Li3SbS4 [I-42m, no. 121] | HSE06 (remark: doubtful: it includes the strain energy of another functional's geometry) | formation energy: -0.9 eV/atom